Calculated properties

According to PET-OMat-S (machine-learned potential), the AlB2-type lutetium disilicide(11-20) surface (8.2 Å thick layer) has a surface energy of 0.67 J/m2.
At the PET-OMat-S (machine-learned potential) level, the TaW2N3(10-10) surface (P-62m) (4.3 Å thick layer) shows a surface energy of 1.98 J/m2.
At the PBEsol level, the RhNiAl2(110) surface (P4/mmm) (8.4 Å thick layer) (remark: doubtful: it includes the strain energy of another functional's geometry) shows a surface energy of 1.88 J/m2.
At the r2SCAN+SOC level, the ordered Sn0.5Ge0.5(100) surface (Fmmm) (8.2 Å thick layer) (remark: doubtful: it includes the strain energy of another functional's geometry) shows a surface energy of 0.51 J/m2.
At the PBEsol level, the GaAlNAs(11-20) surface (P3m1) (5.3 Å thick layer) shows a surface energy of 0.47 J/m2.
According to PBE, the AuInSn(11-20) surface (R-3m) (4.7 Å thick layer) (remark: doubtful: it includes the strain energy of another functional's geometry) has a surface energy of 0.50 J/m2.
At the PBE level, the (11-20) surface of hcp Ru (P63/mmc) (8.2 Å film) shows a surface energy of 3.42 J/m2.
At the SevenNet-0 (machine-learned potential) level, a (010)-oriented surface of BaSe2 (barium diselenide) (C2/c) (9.6 Å thick layer) (remark: doubtful) shows a surface energy of 0.46 J/m2.
According to r2SCAN, the BaNCSCl(010) surface (P21/m) (7.0 Å thick layer) has a surface energy of 0.34 J/m2.
At the PET-OMat-S (machine-learned potential) level, the (100) surface of InGaSb2 (Pmn21) (4.5 Å film) shows a surface energy of 0.33 J/m2.
At the EAM (force field) level, a (111)-oriented surface of Au (gold) (12.0 Å thick layer) shows a surface energy of 0.79 J/m2. Experimentally, Au (fcc, Fm-3m) has a mean surface energy of 1.4 J/m² (solid surface tension).
At the bond-order (force field) level, a (110)-oriented surface of ZnTe (zinc telluride) (6.4 Å thick layer) shows a surface energy of 0.74 J/m2. In experiments on the (110) surface of ZnTe (F-43m), the surface energy is 0.56 J/m² ((110) face, fracture energy, fracture experiments).
At the PBEsol level, the (010) surface of Ta3CN2 (Amm2) (4.6 Å film) shows a surface energy of 3.58 J/m2.
According to SevenNet-l3i5 (machine-learned potential), the (110) surface of PbSn4Se5 (I4/mmm) (6.0 Å film) has a surface energy of 0.08 J/m2.
According to PET-MAD-S 1.6 (machine-learned potential), the (11-20) surface of Cd2AsCl (P3m1) (8.9 Å film) has a surface energy of 0.20 J/m2.
According to PBE, the ScTaC2(11-20) surface (R-3m) (4.8 Å thick layer) (remark: doubtful: it includes the strain energy of another functional's geometry) has a surface energy of 3.38 J/m2.
According to r2SCAN, the FeB-type zirconium monosilicide(100) surface (13.9 Å thick layer) has a surface energy of 2.46 J/m2.
According to PBE, the Cu2InAlSe4(11-20) surface (P-3m1) (5.9 Å thick layer) has a surface energy of 0.19 J/m2.
At the PBE+D3(BJ) level, the ordered Hg0.5Zn0.5Se(11-20) surface (R3m) (8.5 Å thick layer) (remark: doubtful: it includes the strain energy of another functional's geometry) shows a surface energy of 0.35 J/m2.
At the PBE level, the WMoGe2Si2(100) surface (C2/m) (16.2 Å thick layer) shows a surface energy of 1.85 J/m2.
According to MACE-MPA-0 (machine-learned potential), the (0001) surface of Ce2O3 (P-3m1) (17.8 Å film) has a surface energy of 0.65 J/m2.
According to r2SCAN, the YNi2Si2(100) surface (I4/mmm) (7.8 Å thick layer) (remark: doubtful: it includes the strain energy of another functional's geometry) has a surface energy of 1.93 J/m2.
At the LDA level, the NaCdSb(010) surface (Pnma) (4.7 Å thick layer) (remark: doubtful: it includes the strain energy of another functional's geometry) shows a surface energy of 0.49 J/m2.
At the PET-MAD-S 1.6 (machine-learned potential) level, the (11-20) surface of B3PAsSb (P3m1) (5.1 Å film) shows a surface energy of 1.38 J/m2.